DFT results

SevenNet-l3i5 (machine-learned potential) run on Ag2BaCdZn [F222, #22] finished: lowest optical-branch frequency at the BZ center (negative for an imaginary mode) = 38.31 cm-1
r²SCAN run on Ni2Si3 [P63/mmc, #194], constrained to the Pt2Si3 lattice finished: lowest optical-branch frequency at the BZ center (negative for an imaginary mode) = 12.94 cm-1
HSE06+D3 run on CaIMgSb [R-3m, #166] finished: lowest optical-branch frequency at the BZ center (negative for an imaginary mode) = 33.69 cm-1
GGA-PBEsol run on Ag2ZnSnS4 [Pc] finished: lowest optical-branch frequency at the BZ center (negative for an imaginary mode) = 35.30 cm-1
LDA run on barium metasilicate [Pm-3m, #221], constrained to the SrSiO3 lattice finished: lowest optical-branch frequency at the BZ center (negative for an imaginary mode) = 309.4 cm-1
PET-OMAD-S (machine-learned potential) run on C2SiTi [P-4m2, #115] finished: lowest optical-branch frequency at the BZ center (negative for an imaginary mode) = 250.6 cm-1, isotropic average of the lattice thermal conductivity tensor at room temperature = 87.31 W m-1 K-1, κ_L (⊥ c, 300 K) = 102.8 W m-1 K-1, lattice thermal conductivity in the c direction at room temperature = 56.33 W m-1 K-1, κ_l,avg (300 K, no isotope scattering) = 95.28 W m-1 K-1
r²SCAN run on AgMgP [P4/nmm, #129] finished: lowest optical-branch frequency at the BZ center (negative for an imaginary mode) = 51.17 cm-1
PET-MAD-S 1.6 (machine-learned potential) run on Al2SeSn [I-42d, #122] finished: lowest optical-branch frequency at the BZ center (negative for an imaginary mode) = 62.21 cm-1, isotropic average of the lattice thermal conductivity tensor at room temperature = 9.103 W m-1 K-1, κ_L (⊥ c, 300 K) = 9.544 W m-1 K-1, lattice thermal conductivity in the c direction at room temperature = 8.222 W m-1 K-1, κ_l,avg (300 K, no isotope scattering) = 9.407 W m-1 K-1